## Zr10Bi3Sb3 (space group No. 189)
r2SCAN meta-GGA results
electric field gradient Vzz at Bi: -25.2 ×10²¹ V/m²
Bi-site field-gradient asymmetry parameter: 0.26
magnitude of the Bi quadrupole coupling constant: 258 MHz
highest pure quadrupole resonance frequency of bismuth: 42.7 MHz
electric field gradient Vzz at Sb: 10.1 ×10²¹ V/m²
Sb-site field-gradient asymmetry parameter: 0.66